Computed values

trigonal Rh2SrP2 [P3_221], neutral vacant Sr site, 30-atom supercell, referenced to the pure elements
functional: HSE06
remark: doubtful: it includes the strain energy of another functional's geometry
formation energy: 3.99 eV

Ti4CuAl [P4/mmm], neutral Cu vacancy, 24-atom cell, from the pure elements
functional: MACE-MPA-0 (machine-learned potential)
formation energy: 1.40 eV

orthorhombic Al3InP2As2 [Amm2], neutral vacant As site (next to 2 Al and 2 In), 32-atom supercell, referenced to the pure elements
functional: PET-OMat-S (machine-learned potential)
formation energy: 2.18 eV

tetragonal GaScY2N [P4/mmm], neutral vacant Ga site, 30-atom supercell, referenced to the pure elements
functional: LDA
remark: doubtful: it includes the strain energy of another functional's geometry
formation energy: 3.71 eV

cubic Sn2Ni [Fm-3m], neutral Ni interstitial, 24-atom cell, Ni-rich growth conditions
functional: r2SCAN-L
remark: doubtful: it includes the strain energy of another functional's geometry
formation energy: 1.31 eV

monoclinic Mo3WS2Te6 [Cm], neutral vacant Te site (site 1 of 6), 24-atom supercell, referenced to the pure elements
functional: LDA
remark: doubtful: it includes the strain energy of another functional's geometry
formation energy: 2.66 eV

LiTaIrAl [F-43m], neutral Ta-on-Li antisite, 32-atom cell, from the pure elements
functional: PET-OMat-S (machine-learned potential)
formation energy: 1.98 eV

triclinic In2SiS3 [P-1], neutral S on the In site (1-fold site), 36-atom supercell, referenced to the pure elements
functional: HSE06
remark: doubtful: it includes the strain energy of another functional's geometry
formation energy: 1.59 eV

monoclinic AuMgKSe2 [P2/c], neutral Mg interstitial, 30-atom supercell, referenced to the pure elements
functional: PET-OMat-S (machine-learned potential)
formation energy: 0.39 eV

orthorhombic NiZrSi [Pnma], neutral interstitial P atom, 24-atom supercell, referenced to the pure elements
functional: PBEsol
formation energy: 1.23 eV

monoclinic ordered Zr0.5Ti0.5Te2 [P2/m], neutral Te on the Ti site, 24-atom supercell, referenced to the pure elements
functional: MACE-MPA-0 (machine-learned potential)
remark: doubtful: it includes the strain energy of another functional's geometry
formation energy: 2.60 eV

VNi2Al [P4/mmm], neutral Al-on-Ni antisite, 32-atom cell, from the pure elements
functional: PBEsol
formation energy: 0.86 eV

MnGe2Cl6 [C2/m], neutral Cl vacancy (1-fold site), 27-atom cell, from the pure elements
functional: LDA
remark: doubtful: it includes the strain energy of another functional's geometry
formation energy: 3.75 eV

matlockite-type BaFI [P4/nmm], neutral vacant I site, 24-atom supercell, referenced to the pure elements
functional: r2SCAN
formation energy: 3.96 eV

rhombohedral AlAuS2 [R-3m], neutral vacant Au site, 64-atom supercell, referenced to the pure elements
functional: r2SCAN
formation energy: 1.27 eV

cubic Ga3U [Pm-3m], neutral vacant U site, 32-atom cell, U-rich growth conditions
functional: HSE06
remark: doubtful: it includes the strain energy of another functional's geometry
formation energy: 3.33 eV

NbW2MoS8 [Imm2], neutral S vacancy (site 3 of 4), 24-atom cell, from the pure elements
functional: r2SCAN+D3(BJ)
formation energy: 3.81 eV

triclinic ordered Sn0.5Ge0.5 [P-1], neutral vacant Ge site (site 3 of 3), 24-atom cell, Ge-rich growth conditions
functional: PET-OMat-S (machine-learned potential)
formation energy: 1.45 eV

BaSnNb2O8 [P-1], neutral Nb vacancy, 36-atom cell, from the pure elements
functional: r2SCAN
formation energy: 13.44 eV

monoclinic Sn6GeSi5 [Pm], neutral vacant Sn site (site 2 of 6), 24-atom supercell, referenced to the pure elements
functional: HSE06
remark: doubtful: it includes the strain energy of another functional's geometry
formation energy: 1.82 eV

rhombohedral In4ZnMgO8 [R3m], neutral vacant O site (next to 3 In and 1 Zn), 28-atom supercell, referenced to the pure elements
functional: HSE06
formation energy: 4.24 eV

cubic Pd3Zr [Pm-3m], neutral vacant Pd site, 32-atom cell, Pd-rich growth conditions
functional: PET-OMat-S (machine-learned potential)
formation energy: 2.37 eV

HfZrTi2N4 [P4/mmm], neutral N vacancy (next to 4 Hf and 2 Ti), 32-atom cell, from the pure elements
functional: HSE06
remark: doubtful: it includes the strain energy of another functional's geometry
formation energy: 3.40 eV

Sc4Ir3Ag [P4/mmm], neutral Ir vacancy (8-fold site), 32-atom cell, from the pure elements
functional: PET-MAD-S 1.6 (machine-learned potential)
formation energy: 2.31 eV

trigonal GaNi3LaB [P-31m], neutral B on the Ni site, 36-atom supercell, referenced to the pure elements
functional: PBEsol
formation energy: 2.22 eV

trigonal In2V3TiC2 [P3m1], neutral vacant vanadium site (site 1 of 3), 32-atom supercell, referenced to the pure elements
functional: r2SCAN
formation energy: 3.04 eV

Ti3Co5B2 [P4/mbm], neutral B vacancy, 40-atom cell, from the pure elements
functional: r2SCAN
remark: doubtful
formation energy: 1.75 eV

rhombohedral ordered ZnS0.625Se0.375 [R3m], neutral vacant Se site (site 3 of 3), 48-atom supercell, referenced to the pure elements
functional: r2SCAN
formation energy: 3.69 eV

hexagonal Ta2N [P-31m], neutral interstitial H atom, 27-atom cell, N-rich growth conditions
functional: r2SCAN
formation energy: 0.31 eV

Sn3PS4F3 [R3], neutral H interstitial, 33-atom cell, from the pure elements
functional: MACE-MPA-0 (machine-learned potential)
formation energy: 0.12 eV

Au3Ag7In2 [P3m1], neutral Au-on-Ag antisite (site 3 of 7), 48-atom cell, from the pure elements
functional: r2SCAN+rVV10
formation energy: -0.19 eV

tetragonal BiPt9Hf2 [P4/mmm], neutral vacant Hf site, 24-atom supercell, referenced to the pure elements
functional: HSE06
remark: doubtful: it includes the strain energy of another functional's geometry
formation energy: 5.42 eV